compound, space group, case, method, remark, valence band maximum below the vacuum level [eV], experiment
carborundum, R3m, "ultrathin sheet, number of layers: 2", HISS, doubtful, 5.5, SiC (phase not stated): ionisation energy 6.5 eV (approximate value)
(11-20) SnGeSiO6 surface, P312, slab thickness = 4.8 Å, r²SCAN, -, 8.0, -
(10-10) Zn6S5Se surface, P31m, slab thickness = 17.2 Å, r²SCAN+SOC, -, 6.2, -
(100) Pb3Sn2SeTe4 surface, I4/mmm, slab thickness = 4.5 Å, HISS, -, 5.2, -